Calculated properties

Formula & System & Functional & Remark & Result \\
\hline
extra Li atom in porous organosilicate glass (SiCOH) with two methyl groups to three Si & defect charge 0, energetically preferred site of each cell, arithmetic mean over cells & PBEsol on r2SCAN geometries & not checked against measurements; the glass is a bond-switching model & solution energy referenced to bulk Li 1.03 eV; solution energy referenced to the isolated Li atom -0.65 eV \\
α-cristobalite SiO2(101) with 4.9 single silanols per nm² & band of the O-H stretch of weakly hydrogen-bonded OH bonded to Si (one mode per cell) at the reacting site before the step O-HfCl3* + H2S → O-HfCl2(SH)* + HCl (earlier: HfCl4 binds at O-H and loses Cl as HCl), 1.6 nm² cell & GGA-PBEsol & - & average length of the stretching bonds 0.985 Å \\
Al(111) with 0.9×10¹⁴ cm⁻² F adsorbed on the terrace & etch step *Al + *F → AlF(g) (the Al is an adatom, and takes F from the terrace), surface area of 1.10 nm² per cell & rev-vdW-DF2//r2SCAN+rVV10 & not checked against measurements; a higher saddle may lie on the way & kinetic barrier 0.01 eV; reverse activation energy from the adsorbed products 0.19 eV; overall energy barrier, desorption included (largest energy rise from any state to any later state) 0.95 eV \\
gaseous MoO(acac)2⁻ & quartet, anion of: bis(acetylacetonato)oxomolybdenum & ωB97X-D3(BJ) & a ground state's spin is unsure & Hirshfeld charge on Mo 0.91 e; Hirshfeld charge of the lone O atom attached to the central Mo atom -0.39 e; Hirshfeld charge on each acetylacetonato ligand -0.76 e; Hirshfeld spin population on the Mo atom 0.92; Hirshfeld spin population of the monatomic O ligand on the central Mo 0.00; Hirshfeld spin population on each acetylacetonato ligand 1.05 \\
hydroxyl-terminated wurtzite ZnO(0001) with bridging OH at a surface density of 5.6 nm⁻² & surface Zn atom (bonded to 4 O; 1.2 Å below the adsorbate-free surface's top heavy atom; one of 3 alike) beside reacted SiCl4 (split into Cl3Si (on O) and Cl (on Zn)), 0.92 nm⁻² coverage & r2SCAN on r2SCAN+rVV10 geometries & the slab has an unscreened polarization field; other products may be lower & Bader atomic charge q(Zn) in the electronic ground state 1.30 e; final-state Bader charge of Zn, including the core-hole charge 1.87 e; initial-state ΔBE(Zn 2p3/2) range across like atoms (max − min) 0.29 eV \\
gaseous Zn(OH)(Me-amd) & name: (N,N'-dimethylacetamidinato)(hydroxo)zinc & ωB97M-V//ωB97X-D3(BJ) & not checked against measurements; the ion is at best metastable & vertical electron detachment energy of the anion 0.62 eV \\
reaction [Ti(OH)3(H2O)3]⁺(aq) ⇌ [Ti(OH)4(H2O)2](aq) + H⁺(aq) & - & r2SCAN-D4/SMD//B3LYP-D4 with no outer waters and a literature proton hydration energy & the same calculation in ωB97M-V/SMD missed its lab check; the method's mean absolute error on like measurements is 4.0 log units & −log₁₀ K_a (T = 25 °C) 3.6 \\
GaAs & point defect P(Ga), defect charge +1, electron spin 1/2, point symmetry close to C_3v & DD-PBE0 on HSE06 geometries & - & total spin population on the As atoms 0.70 electrons; total spin population on the Ga atoms 0.20 electrons; total spin population on the P atoms 0.10 electrons \\
the aqueous cleavage of the Si-O bond of SiF2-O in the ring SiF2O(SiH2O)2 (a cluster model of strained SiO2) by HF2⁻ & 3 further explicit waters, etchant at 1 mol/L, associative path & ωB97M-V/SMD//B3LYP-D4 & this method missed its lab check & free energy of the pre-reaction complex with respect to the isolated reactants at 25 °C 16.3 kJ/mol; ΔG‡(TS1) vs. separated reactants (Si–F formation, 25 °C) 18.1 kJ/mol; relative Gibbs energy of intermediate 1 (adduct, 25 °C, separated reactants = 0) 4.2 kJ/mol; relative Gibbs energy of TS2 (Si-O formation and H transfer, 25 °C, separated reactants = 0) 15.6 kJ/mol; free energy of intermediate 2 (an adduct) with respect to the isolated reactants at 25 °C -1.6 kJ/mol; G_rel of the 3rd TS (2 H transfers, T = 25 °C, separated reactants as reference) 11.6 kJ/mol \\
[WO2(C2H4NO2)(OH)(H2O)] dissolved in water & octahedral, singlet, ligand bound by 1 amine N and 1 carboxyl O; ligand, in any protonation state: glycinate & B3LYP-D4/C-PCM with 12 explicit outer waters & - & number of H-bonds accepted from outer-shell waters 5 \\
rock salt Al0.67Sc0.33N with Ca on 4.17% of the cation sites and O on 4.17% of the anion sites & stress-free, one quasi-random Al30Sc16Ca2N46O2 cell & r2SCAN+rVV10 & - & average Bader charge of Al 2.52 e; average Bader charge of Sc 1.90 e; average Bader charge of Ca 1.39 e; average Bader charge of N -2.29 e; average Bader charge of O -1.63 e \\
gaseous Rh(OMe)3 & name: trimethoxorhodium & ωB97M-V//ωB97X-D3(BJ) & - & Rh 4d character of the orbital vacated on vertical ionization 72 %; O 2p character of the orbital vacated on vertical ionization 11 %; Rh 5s character of the orbital vacated on vertical ionization 11 %; r_rms (ionized orbital, vertical ionization) 1.4 Å \\
rhodium adatom on ruthenium (10-10) & - & transition-state theory on PBEsol & the same calculation in r2SCAN+rVV10 missed its lab check on barriers & hopping rate per path in the easiest direction at 25 °C 41000 s⁻¹; hopping rate per path in the easiest direction at 100 °C 1.8e+06 s⁻¹; hopping rate per path in the easiest direction at 250 °C 1.4e+08 s⁻¹; hopping rate per path in the easiest direction at 400 °C 1.6e+09 s⁻¹ \\
bare AlN (10-10) substrate & surface N atom (bonded to 3 Al, and to In of the adsorbate; level with the adsorbate-free surface's top heavy atom; one of 2 alike) beside intact adsorbed InMe3, 1.08 nm⁻² coverage & PBEsol ΔSCF on r2SCAN+rVV10 geometries & its lab check passed, but had no case like this; partly dissociated, with a bond stretched by over 18%; at best metastable, as a reacted form is lower & N 1s XPS binding energy referred to the vacuum level of the surface before adsorption and calibrated to a single measured peak 401.43 eV; binding energy offset of the nitrogen 1s photoemission peak from the substrate's own peak 0.08 eV \\
In-Ga-Zn oxide (amorphous, 4:2:3 metal atomic ratio) & O atom (bonded to 1 In, 1 Ga and 1 Zn; 3.19 Å from the defect) at an O vacancy (charge 0; the missing O was bonded to 3 In and 1 Zn; nearest metals In at 1.9 Å, In at 2.2 Å, Zn at 2.3 Å, In at 2.3 Å and Zn at 3.2 Å) & LAK on r2SCAN geometries & such values missed their lab check; a learned potential made the glass; it may ionize in a larger cell & ¹⁷O QCC (C_Q) 4.76 MHz \\
reaction N2H4* → 2 NH2* on Ir(111) precovered with 1.2 (MeCp) per nm² & in-plane cell area 1.61 nm² & r2SCAN+rVV10//rev-vdW-DF2 & not checked against measurements & reaction energy E_rxn, non-interacting separate adsorbates -1.21 eV \\